Computed values

* orthorhombic MgPt2Sc3 (space group No. 26), neutral platinum-site vacancy (next to 4 Mg and 5 Sc), 24-atom cell, μi = μi(pure element): r2SCAN+D3(BJ) formation energy 3.43 eV
* K2CdGeSe2S2 (space group C2): GGA-PBEsol average volume per atom 25.3 A^3/atom
* monoclinic NbRb6Se6TaTe2 (space group No. 8): SCAN (remark: doubtful: it includes the strain energy of another functional's geometry) formation energy -1.19 eV per atom
* monoclinic C7Hf3Nb3Ti (space group No. 8), neutral hafnium-site vacancy (site 3 of 3), 42-atom supercell: r2SCAN+SOC DOS within ~0.4 eV of EF 0.255 states/eV per atom
* monoclinic S3Sn2Te (space group No. 6), germanium substitutional on tin (site 2 of 4), 1 of 8 replaced: optB88-vdW DOS within ~0.4 eV of EF 0.204 states/eV per atom
* tetragonal SZr (space group No. 129), oxygen substitutional on sulfur, 1 of 16 replaced: SevenNet-l3i5 (machine-learned potential) substitution energy E_sub -1.71 eV
* orthorhombic Cu2GeS3 (010) (space group No. 44), 16.5 Å slab: r²SCAN valence band maximum below the vacuum level 4.80 eV
* trigonal CN2O2Y2 (11-20) (space group No. 164), 7.4 Å slab: GGA-PBEsol valence band maximum below the vacuum level 4.74 eV